1. ZrAsTe (space group Immm, #71): r2SCAN+D4 calculated band-gap energy 0.00 eV
2. YHfCoAs2 (space group P63mc): r2SCAN meta-GGA calculated band-gap energy 0.14 eV
3. Au2SiS3 (space group P21/c, #14): HSE06 hybrid DFT calculated band-gap energy 2.66 eV
4. CoMn2B2 (space group Cmmm, #65): r2SCAN meta-GGA calculated band-gap energy 0.00 eV
5. ordered Cd0.2Zn0.8O (space group Cmc21, #36): HSE06 hybrid DFT calculated band-gap energy 2.10 eV
6. Y6Ca2BaO12 (space group P-6, #174): DD-RSH-CAM with spin-orbit coupling calculated band-gap energy 5.91 eV
7. cubic BAs (space group F-43m): HSE06 with spin-orbit coupling calculated band-gap energy 1.75 eV; vs experiment: band gap 1.82 eV (zincblende)
8. orthorhombic Sr2Si: HSEsol calculated band-gap energy 0.74 eV
9. Sn4Ti6Hf (space group R-3m, #166): r2SCAN meta-GGA calculated band-gap energy 0.00 eV
10. BiLuSrBaO6 (space group F-43m, #216): HSE06 hybrid DFT calculated band-gap energy 3.57 eV
11. BaCu2SnSe4 (space group Ama2): HSE06 hybrid DFT calculated band-gap energy 1.57 eV; vs experiment: band gap 1.72 eV (orthorhombic)
12. Sc2CaO4 (space group Fd-3m, #227): DD-r2SCANH calculated band-gap energy 6.84 eV